Simulation summary

Calculations on the vacancy–C complex (V_O–C_O) in m-hafnium(IV) oxide (O sites: CN = 4 to Hf, d_avg = 2.20 Å, and CN = 3 to Hf, d_avg = 2.08 Å, M = 0 μB (q = +2), 1 μB (q = +1), metastable at q = +2) with HSE06 (remark: one charge is never the lowest (negative U); a lower electronic state was found; the host also self-traps holes; such energies were too low in their lab check) yield a classical (Franck-Condon) emission energy for radiative hole capture at charge +1 of 0.38 eV and a vertical absorption energy for exciting a valence band electron to the defect at charge +2 of 5.14 eV.

Calculations on the band of the antisymmetric In-C stretch of CH3 bonded to In (one mode per cell) at the reacting site after the step Hf-O-H* + InMe3 → Hf-O-InMe2* + CH4 (earlier: HfCl4 binds at O-H and loses Cl as HCl, then H2O replaces the grafted group's Cl with OH, releasing HCl (three times)) on SiO2(101) (α-cristobalite, 4.9 single silanols/nm²) (cell area 1.6 nm²) with rev-vdW-DF2 (remark: not checked against measurements; the product may have lower forms) yield an IR intensity per cell with the field normal to the surface of 6.9 km/mol.

With HSE06, we obtain for a Br substitutional (Br_Si) in c-elemental silicon (+2 charge state with 1 unpaired e⁻) (remark: from a small supercell, whose images affect the defect strongly) a Br–Si distance to the 3 nearest Si neighbors of 2.69 angstrom and a 4th shortest Br–Si interatomic distance of 2.72 angstrom.

Calculations on RhCl(CO)2* → Rh(CO)2* + Cl* on Rh(211) already carrying 11.2 × 10¹⁴ H adatoms/cm² (surface cell area 1.07 nm²) with rev-vdW-DF2 (remark: this method missed its lab check on clean surfaces' barriers; the barrier may be too high, as the path starts above the reactants' lowest state; any barrier to entering the layer is left out) yield a saddle-point energy with respect to the gaseous reactant of -3.33 eV.

Calculations on the reaction Ir(cod)(Cp)* → Ir(cod)* + (Cp)* on Ir(100) (cod: 1,5-cyclooctadiene) with harmonic transition-state theory on r2SCAN+rVV10//rev-vdW-DF2 (remark: the same calculation in rev-vdW-DF2 missed its lab check on barriers; DFT didn't follow the whole path) yield a log10 k_fwd (s⁻¹) at 200 °C of 10.1, a log10 k_fwd (s⁻¹) at 300 °C of 10.5, a log10 k_fwd (s⁻¹) at 400 °C of 10.7, a log₁₀(k_−1/s⁻¹), reverse step, per site with θ = 1 for each reacting adsorbate, T = 300 °C of -26.0 and a log10 of the reactive uptake coefficient per gas-surface collision at T = 300 °C of 0.0.